Simulation summary

zinc-blende GaAs (F-43m), Hf on Ga's site, charge 0, spin 1/2, about D2 symmetry, nucleus: As with 4 Ga at 2.44 to 2.46 Å, 6.23 Å from the atom with the most spin, mean of 4 alike by DD-PBE0 on HSE06 geometries (remark: the isotropic part lacks core polarization) => A<sub>iso</sub>(⁷⁵As) 15.1 MHz, ⁷⁵As anisotropic hyperfine constant b (A∥ = a + 2b) 1.40 MHz